Calculated properties

| formula | symmetry | system | method | remark | result |
|---|---|---|---|---|---|
| sublimation 1/2 La2(C5H4Me)4(OiPr)2(s) → LaC15H21O(g) | - | molecular crystal, space group P21/c, 2 formula units per primitive cell, hypothetical packing copied from the Y analogue | r2SCAN-D4//rev-vdW-DF2 | the same calculation in rev-vdW-DF2 missed its lab check on differences between like compounds | magnitude of the static lattice energy (vibrations neglected) 184.5 kJ/mol; sublimation enthalpy at 298 K from the static energy with a −2RT correction 179.6 kJ/mol |
| an interstitial O2 molecule in amorphous InGaZnO4 of low density (5.24 g/cm³) | - | mean over sites beside voids | DFT-r2SCAN | a learned potential made the glass; not checked against measurements; only 4 of 8 sites gave a value; it may sooner change its charge at most sites; a lower hop is often missed; one hop doesn't show how mobile it is; the sites that gave a value needn't be typical | minimum activation energy for a single O$_{2}$ diffusion jump in the 0 charge state 1.74 eV |
| (101) surface of α-cristobalite SiO$_{2}$ with 4.9 Q³ silanols/nm² | - | band of the C-C stretch of CH3 bonded to C (mixed with the antisymmetric N-C stretch of CH2 bonded to C and N; the highest in wavenumber of 3 such; one mode per cell) at the reacting site after the step O-H* + SiMe3(NEt2) → O-SiMe2(NEt2)* + CH4, 1.6 nm² cell | r2SCAN+rVV10 | the product may have lower forms | average interatomic distance in the bonds that stretch 1.522 Å; Cartesian harmonic force constant k coupling the two atoms along their bond 18.3 eV/Å²; band composition (share of the assigned motion) 44 % |
| reconstructed amorphous Al$_{2}$O$_{3}$ with OH, then OH replaced by Cl at 5.4 per nm² | - | recoil ejection of AlCl2 from the surface, kick along the outward normal to the group AlCl2 as a whole, which has 2 Al-O bonds to the surface and whose Al lies 1.77 Å below the highest atom, 1.11 nm² cell at 0 K | DFT-r2SCAN | not checked against measurements; a learned potential made the glass | energy required to fully detach neutral AlCl$_{2}$ without re-optimisation of either fragment 8.02 eV |
| bare TiC(100) | - | ordered monolayer of the carboxylic acid C9H18O2 (R-COOH → RCOO* + ½ H2, R = octyl), 4.29 molecules per nm², 2 per cell | r2SCAN+rVV10 on rev-vdW-DF2 geometries | this kind of calculation missed its lab check; such changes were mostly too negative | coating-induced work function change -0.49 eV |
| amorphous In-Ga oxide (In:Ga = 2:1) | - | In atom (with a share of the trapped electrons; neighbours O at 2.15, 2.16, 2.21, 2.29 and 2.50 Å; nearest metal In at 3.01 Å; 2.0 Å from the defect) at an O vacancy (charge 0; the missing O was bonded to 3 In and 1 Ga; nearest metals In at 2.0 Å, In at 2.1 Å, In at 2.1 Å, Ga at 2.3 Å and Ga at 4.0 Å) | DFT-r2SCAN | not checked against measurements; a learned potential made the glass; it may ionize in a larger cell; with the core hole its sign may differ | initial-state In 1s core-level shift (CLS) from the mean In binding energy in the defect-free film 0.20 eV; initial-state In 1s core-level binding energy shift relative to the same atom in the defect-free structure 0.40 eV |
| amorphous Ga-Zn-O with Ga:Zn = 1:5 | - | H atom (of a hydroxyl; nearest O at 0.970 and 2.86 Å; its O has Zn at 2.06 Å (which has 4 O), Zn at 2.14 Å (5 O), Ga at 2.15 Å (5 O)) at interstitial H (charge +1; as a hydroxyl; nearest metals Zn at 2.5 Å, Zn at 2.5 Å, Ga at 2.7 Å, Zn at 2.9 Å and Zn at 3.3 Å) | DFT-r2SCAN | such values missed their lab check, which had only other elements; a learned potential made the glass | ²H NMR quadrupolar coupling parameter C_Q 0.296 MHz; quadrupolar asymmetry parameter η$_{Q}$ 0.02 |
| adsorbate-free Ir(111) surface | - | ordered monolayer of the phosphonic acid C11H25O3P (R-PO(OH)2 → RPO3H* + ½ H2, R = undecyl), 4.49 molecules per nm², 2 per cell | r2SCAN+rVV10 on rev-vdW-DF2 geometries | not checked against measurements; a thicker slab probably binds a little more strongly | grafting energy per molecule from the vapour onto the ungrafted surface (favourable when negative) -2.36 eV |
| Ta$_{2}$O$_{5}$ (amorphous) | - | reaction Ta-O + HCl → Ta-Cl + H-O of one molecule with one Ta-O bond, at one 1.92 Å bond picked for a low product, with the attacked Ta bonded to 5 O, and the leaving O to 2 Ta at an angle of 132° to the bond | r2SCAN+rVV10 | this method missed its lab check on reaction energies; a learned potential made the glass; other bonds change too; the search is unsure in glasses with a metal; the molecule splits at another bond first; the attacked bond doesn't fully break | reaction energy relative to the gas-phase molecule and the pristine glass (negative = exothermic) -1.11 eV |
| Al(C2H5)3 adsorbed on Al-terminated θ-CuAl2(001) precovered with 3.3 (Cp) per nm² | - | 1.83 nm² cell | optB88-vdW//rev-vdW-DF2 | the same calculation in rev-vdW-DF2 missed its lab check on clean surfaces; the clean surface's cell may differ in width; it binds differently on the clean surface | adsorption energy relative to that on the clean surface (positive = destabilized) 0.04 eV |
| gas-phase reaction CrO$_{2}$Cl$_{2}$ + (CH$_{3}$)$_{3}$CNH$_{2}$ → CrO$_{2}$((CH$_{3}$)$_{3}$CNH)Cl + HCl | - | - | ωB97X-D3(BJ) | - | Cr–Cl bond distance (reacting bond, first reactant) 2.11 Å; Mayer bond index for the Cr-Cl bond that reacts in the first reactant 1.05; q(Cr) (Hirshfeld, reactant 1) 0.70 e; length of the reacting H–N bond in the second reactant 1.02 Å; H-N Mayer BO (reacting bond, reactant 2) 0.99 |
| A-La$_{2}$O$_{3}$ | - | chromium atom occupying a lanthanum lattice site (Cr$_{\mathrm{La}}$), net spin 1 μB at charge +4 and 0 μB at charge +3 | DFT-r2SCAN | one charge would lose its carrier to a band; the host also self-traps holes; from an extrapolated curve; such barriers missed their lab check, and real ones can be far lower | hole capture barrier E$_{b}$ (classical, CCD, initial charge state q = +3) 0.35 eV; activation barrier for capture of a hole at charge +3, Marcus model 0.36 eV |
| the gas-phase dissociative ionization e⁻ + SbCl3(thf) → SbCl2(thf) + Cl⁺ + 2 e⁻ | - | thf: tetrahydrofuran | r2SCAN-D4//ωB97X-D3(BJ) | not checked against measurements | E$_{th}$ (thermochemical, 0 K) 16.48 eV |
| rutile TiO2 | P42/mnm | Ni on Ti's site, net spin 1 μB at charge +1 and 0 μB at charge 0 | HISS | one charge is never the lowest (negative U); the spin is unsure; the same atoms are lower as another defect; depends on the cell's size; the host itself traps this carrier about as well; this method missed its lab check | E(1+/0) - E$_{VBM}$ 0.87 eV; E$_{CBM}$ - E(1+/0) 3.28 eV |
| a-InGaZnO (In:Ga:Zn = 3:1:2) | - | O atom (bonded to 2 In and 1 Ga; to 3 In and 1 Ga without the defect; 1.62 Å from the defect) at interstitial H (charge +1; as a hydroxyl; nearest metals In at 2.5 Å, Ga at 2.5 Å, In at 2.6 Å, In at 2.7 Å and Zn at 2.8 Å) | DFT-r2SCAN | not checked against measurements; a learned potential made the glass; without the cell's charged background, about 0.2 eV higher per unit of positive charge; with the core hole its sign may differ | initial-state O 1s core-level shift (CLS) from the mean O binding energy in the defect-free film -0.34 eV; initial-state O 1s core-level binding energy shift relative to the same atom in the defect-free structure -0.07 eV |
| p(2×2)-O on Ru(0001) at a quarter monolayer in hcp hollows | - | band of the antisymmetric C-H stretch of CH3 bonded to N (the higher in wavenumber of 2 such; one mode per cell) at the reacting site after the step SiMe3(NMe2) → SiMe3* + NMe2*, 1.0 nm² cell | DFT-PBEsol | the product may have lower forms | average interatomic distance in the bonds that stretch 1.104 Å |
| splitting of Si(OH)$_{3}$–CH$_{3}$ (a cluster mimicking low-k organosilica) at the Si–C bond by HF$_{2}$⁻ under aqueous conditions | - | 2 further explicit waters, etchant at 1 mol/L, associative path | LC-ωPBE-D3(BJ)/SMD//B3LYP-D4 | this method missed its lab check; the change with temperature is unreliable | log10 of the pseudo-first-order Eyring rate constant per bond in s⁻¹ at 80 °C and 1 mol/L etchant -12.2 |
| monoclinic ZrO$_{2}$ | - | copper atom occupying a zirconium lattice site (Cu$_{\mathrm{Zr}}$), net spin 1 μB at charge -2 and 0 μB at charge -3 | DFT-r2SCAN | - | mass-weighted structural difference ΔQ = (Σ m$_{i}$ ΔR_i²)^½ between charge states -2 and -3 2.57 amu^½ Å; ΔR$_{max}$ between charge states -2 and -3 0.29 Å |
| a-InGaZnO (In:Ga:Zn = 4:1:1) | - | O atom (bonded to 2 In and 1 Zn; 3.69 Å from the defect) at interstitial H (charge -1; as a hydroxyl; nearest metals In at 2.5 Å, In at 2.7 Å, In at 2.8 Å, In at 3.2 Å and In at 3.3 Å) | DFT-r2SCAN | not checked against measurements; a learned potential made the glass; metals trap two of the electrons, and in HSE06 such forms are almost never as stable as charge +1; includes a lasting rearrangement of the glass; without the cell's charged background, about 0.2 eV higher per unit of positive charge; with the core hole its sign may differ | initial-state O 1s core-level shift (CLS) from the mean O binding energy in the defect-free film -0.53 eV; initial-state O 1s core-level binding energy shift relative to the same atom in the defect-free structure 0.07 eV |
| F-covered Ta(110) (7.3 F atoms per nm² on the terrace) | - | etch step *TaOF2 + *F → TaOF3(g) (the Ta is an adatom, and takes F from the terrace), 1.23 nm² cell | transition-state theory on r2SCAN+rVV10 | not checked against measurements; the products lie above the transition state; the saddle may be that of another motion | base-10 logarithm of the rate constant over the barrier, in s⁻¹, at 25 °C 1.9; base-10 logarithm of the rate constant over the barrier, in s⁻¹, at 250 °C 6.6; base-10 logarithm of the rate constant over the barrier, in s⁻¹, at 600 °C 9.1 |
| antipolar orthorhombic Pbca Hf$_{0.75}$Zr$_{0.25}$O$_{2}$ with a gallium cation fraction of 12.5% and a compensating oxygen-vacancy concentration of 3.12% of O sites | - | stress-free, one quasi-random Hf21Zr7Ga4O62 cell | DFT-r2SCAN | not checked against measurements | pseudocubic short-axis length 5.003 Å; intermediate edge length of the pseudocubic cell 5.055 Å; pseudocubic long-axis length 5.195 Å |
| amorphous In-Ga oxide (In:Ga = 1:5) | - | Ga atom (bonded to 5 O; to 4 O without the defect; 3.94 Å from the defect) at interstitial H (charge +1; as a hydroxyl; nearest metals Ga at 2.4 Å, Ga at 2.6 Å, Ga at 2.9 Å, Ga at 2.9 Å and In at 3.1 Å) | LAK on r2SCAN geometries | such values missed their lab check; a learned potential made the glass; includes a lasting rearrangement of the glass; the sign means little, as η is near 1 | quadrupole interaction constant C_Q of the ⁷¹Ga nucleus 14.2 MHz |
| SiC | F-43m | In on Si's site at the C core of the Lomer edge dislocation, Burgers vector 1/2⟨110⟩, line along ⟨110⟩, glide plane (001), core structure: 5/7 ring, one defect per 12.3 Å of line | DFT-r2SCAN | the crystal between the cell's cores is strongly sheared | In nearest-neighbour distance at the dislocation core (q = -1) 2.21 Å; net atomic charge of In at the dislocation core from Löwdin population analysis, charge state -1 0.65 e; distance of the lowest-energy site from the dislocation core centre, charge state -1 3.0 Å; excess Voronoi volume, in the undecorated dislocation core, of the lowest-energy site for defect charge -1 19.8 % |
| wurtzite AlN | P63mc | vacancy of N next to interstitial H, charge -2, Cs symmetry, local vibrational mode: the 3rd highest of 3 | RPBE at r2SCAN's lattice | - | harmonic vibrational frequency 1149 1/cm |
| bare wurtzite ZnO(10-10) | - | C atom (in C4H10AlO; bonded to 3 H and Al) of the adsorbed product of the step AlMe2(OiPr) → AlMe(OiPr)* + Me*, coverage 0.75 per nm² | r2SCAN on r2SCAN+rVV10 geometries | the product may have lower forms | C Bader charge (ground state) -0.71 e; C Bader charge (core-hole state, incl. hole charge) -1.36 e; gain in QTAIM electron population of the adsorbate due to the core hole (exaggerates the charge transfer) 0.16 |
| rutile SnO$_{2}$ | P4$_{2}$/mnm | complex formed by an aluminum atom occupying a tin lattice site and a fluorine atom occupying an oxygen lattice site (Al$_{\mathrm{Sn}}$–F$_{\mathrm{O}}$), charge +1, spin 1/2, about Cs symmetry, nucleus: Sn with 6 O at 2.03 to 2.24 Å, 2.24 Å from the atom with the most spin | r2SCAN on HSE06 geometries | - | ∫(ρ↑ − ρ↓) dV over the atom's Voronoi cell -0.007 electrons |
| ZnTe | F-43m | interstitial Pd | r2SCAN+rVV10 | - | d$_{min}$(Pd–Zn), q = +1 2.61 Å |
| bare Al(111) | - | ordered monolayer of the thiol C4H10S (R-SH → RS* + ½ H2, R = butyl), 3.63 molecules per nm², 1 per cell | rev-vdW-DF2 | - | number of tail bonds in the gauche conformation 0 per cell; avg. no. of bonds to substrate 2 per molecule; bond length ⟨r(S_mol–Al_surf)⟩ 2.45 Å |
| the reaction HF* → F* + H* on Ru/Si-terminated CsCl-type RuSi(110) precovered with 10.3 F per nm² | - | 0.97 nm² cell | optB88-vdW//rev-vdW-DF2 | the same calculation in rev-vdW-DF2 missed its lab check on clean surfaces' barriers; the surface itself rearranges; the layer rearranges into a lower form than its reference; the layer has a lower arrangement that the search missed; the barrier may be too high, as the path starts above the reactants' lowest state; counts from the reactant's rearranged layer; the top may be too high, as its layer is in a higher form than the reactant's; the search may have missed a lower arrangement of the layer; may include a further rebuilding of the surface; the layer is metastable; a lower path, on which other bonds change too, may exist | E$_{a}$ from the adsorbed reactant 1.63 eV |
| third transition state in the aqueous cleavage of the Si-Si bond of Si(OH)-Si at a corner of a ten-atom cage cut from silicon and capped with H, as on a (111) face (a cluster model of silicon) by HF2⁻ with NH4⁺ | - | 3 further explicit waters, etchant at 1 mol/L, its parts already together, associative path; at this point: 2 H transfers | B3LYP-D4/C-PCM | - | d(Si–Si) for the bond to the leaving group 4.102 Å; magnitude of the imaginary vibrational frequency 615 1/cm |
| H interstitial near the SiO$_{2}$–Si(110) interface | - | 4.4 Å into the amorphous SiO2 from interface 1, bonded to 1 O at charge +1, bonded to 1 Si at charge -1, Fermi level at the VBM of Si, against H2 molecules | DFT-HSE06 | one site in one model; not checked against measurements | formation energy, charge state 0 2.32 eV |
| single Ir adatom at a B step (with a triangular microfacet) of fcc Co(111) | - | - | transition-state theory on RPBE | the same calculation in r2SCAN+rVV10 missed its lab check on barriers; the adatom is metastable, as it's lower once it enters or rearranges the surface | ledge-diffusion hop rate per path along the step bottom at 25 °C 290000 s⁻¹; ledge-diffusion hop rate per path along the step bottom at 100 °C 6.6e+06 s⁻¹; ledge-diffusion hop rate per path along the step bottom at 250 °C 2.3e+08 s⁻¹; ledge-diffusion hop rate per path along the step bottom at 400 °C 1.6e+09 s⁻¹ |